Calculated properties

At the PET-OMat-S (machine-learned potential) level, TaHf2S4Te2 [Cm, no. 8] (remark: doubtful: it includes the strain energy of another functional's geometry) shows a ΔH_f of -1.02 eV per atom.
According to GAM, V4AuCuC2 [P-6m2, no. 187] has an electronic density of states near the Fermi level (within about 0.2 eV) of 0.733 states/eV per atom.
At the PET-OMAD-S (machine-learned potential) level, the (10-10) surface of Ta2RuN3 [P-62m, no. 189] (13.3-Å-thick slab) shows a surface formation energy of 3.14 J m-2.
At the HISS+SOC level, hexagonal potassium bismuthide [P63/mmc, no. 194] shows a theoretical smallest valence-to-conduction band gap at the same k-point of 0.171 eV.
At the GGA-PBEsol level, the Va_La^{0} defect in La2Rh3Al [R-3m, no. 166] (simulation box of 24 atoms) shows an electronic density of states near the Fermi level (within about 0.4 eV) of 0.484 states/eV per atom.
At the r²SCAN level, a neutral O vacancy (3-fold site) in BaScP2O8 [P-3m1] (36-atom cell) shows an average outward breathing displacement of the defect's nearest neighbours of 0.374 Å and a displacement d_max of the most displaced host atom of 0.501 Å.
At the r²SCAN level, the Se_O defect (next to 2 Ge and 1 Ti) in TiGeO4 [Pmc21, no. 26] (substituted fraction x = 1/16) shows a substitutional energy of 3.03 eV.
At the HSE level, Ca substituting for Mg in MgGa2Se2Te2 [P1] (1 in 5) (remark: doubtful: it includes the strain energy of another functional's geometry) shows a substitutional energy of -0.90 eV.
According to GGA-PBEsol, Ir4Co [I4/m, no. 87] has an electronic density of states near the Fermi level (within about 0.2 eV) of 1.101 states/eV per atom, a spin polarisation near the Fermi level of 0.66 %, an isotropic shear modulus μ (Hill approximation) of 210.7 GPa, a modulus of elasticity (Hill average) of 523.9 GPa, an elastic stiffness constant C11 of 592.0 GPa and an elastic stiffness constant C12 of 212.2 GPa.
According to GGA-PBEsol, the Bi_Se defect in CuGa2AsSe2 [I-4m2, no. 119] (substituted fraction x = 1/10) has a substitutional energy of 1.80 eV.
At the r2SCAN+D3(BJ) level, a sheet of AlPS4 [C2/m] (1 layer) shows a cleavage energy E_cl of 0.29 J m-2.
According to HSE, the (100) surface of anti-B-sesquioxide-type magnesium nitride (15.3-Å-thick slab) (remark: doubtful: it includes the strain energy of another functional's geometry) has a surface formation energy of 1.57 J m-2.
At the PET-OMat-S (machine-learned potential) level, CdSiPAs [Cc] shows an isotropic shear modulus μ (Hill approximation) of 34.23 GPa, a modulus of elasticity (Hill average) of 87.47 GPa, a Poisson's ratio (Hill) of 0.278, a speed of sound (longitudinal, polycrystalline) of 5.018 km s⁻¹, a transverse wave speed c_T in a polycrystalline solid of 2.784 km s⁻¹ and a Θ_D (elastic) of 323.9 K.
According to rVV10, VSb3Se8 [R-3m, no. 166] has a compression modulus of 35 GPa.
According to PET-OMAD-S (machine-learned potential), Nb2Cu4AlGa [P4/mmm, no. 123] has a mixing energy relative to NbCu2Al and NbCu2Ga in the P4/mmm structure of -1.244 meV atom⁻¹.
According to HSE, ScTi7Mo2Al6 [C2] (remark: doubtful: the average over energy may be far from the value at the Fermi level itself, and can even change the other way) has an electronic density of states near the Fermi level (within about 0.4 eV) of 0.468 states/eV per atom.
According to HSE, the (100) surface of RhCo5Ni2 [Pmmn, no. 59] (6.0-Å-thick slab) (remark: doubtful: the cells may be in different spin or electronic states, so their differences needn't come from the stated change) has a total magnetic moment per atom of 1.55 Bohr magnetons per atom.
According to r²SCAN, Pb8SeS5Te2 [Fmm2] has a ΔH_f of -0.59 eV per atom.
According to GGA-PBEsol, a neutral He interstitial in Bi2AsTe [R-3m] (32-atom cell) has an electronic density of states near the Fermi level (within about 0.4 eV) of 0.495 states/eV per atom.
At the DFT-LDA level, the (001) surface of Ba2AgO4 [I4/mmm, no. 139] (12.9-Å-thick slab) (remark: doubtful: it includes the strain energy of another functional's geometry) shows a surface formation energy of 0.70 J m-2.
According to r²SCAN, the Va_Si^{0} defect (next to 3 Mo, 5 Si and 2 Zr) in Zr2MoSi6 [C222, no. 21] (36 atoms per supercell, pure elements as reference) has a formation energy E_f of 2.20 eV.
At the HSE level, Rb2NaLiCu2As2 [Pm] shows a mean atomic volume of 27.4 A^3/atom.
According to HSE, a neutral Zn vacancy (site 5 of 5) in Ca2PdZn7 [P-4m2] (30-atom cell) has an electronic density of states near the Fermi level (within about 0.4 eV) of 0.332 states/eV per atom.
According to GGA-PBEsol, the Va_Cu^{0} defect in Hf5Rh4Cu [P4/mmm, no. 123] (simulation box of 40 atoms) has an electronic density of states near the Fermi level (within about 0.4 eV) of 0.825 states/eV per atom.